DFT results

Calculations on SrCu2O2 [I41/amd] (+1% biaxial strain in the (110) plane) with PET-OMAD-S (machine-learned potential) yield an energy relative to the unstrained cell of 1.046 meV/atom and a mean in-plane stress, positive in tension of 1.207 GPa.
With r²SCAN, we obtain for Ba$_{4}$Ta$_{2}$O$_{9}$ [P6$_{3}$/m] (+1.2% uniaxial strain along [1-100]) an energy relative to the unstrained cell of 0.682 meV/atom and a uniaxial stress, positive in tension of 1.126 GPa.
With MACE-MPA-0 (machine-learned potential), we obtain for Ca$_{4}$TiN$_{4}$ [P-1] (-3% uniaxial strain along [001]) an energy relative to the unstrained cell of 2.670 meV/atom and a uniaxial stress, positive in tension of -1.697 GPa.
Calculations on 6H-zinc sulphide [P6$_{3}$mc] (+1% biaxial strain in the (10-10) plane) with PET-OMat-S (machine-learned potential) yield an energy relative to the unstrained cell of 1.626 meV/atom and a mean in-plane stress, positive in tension of 1.287 GPa.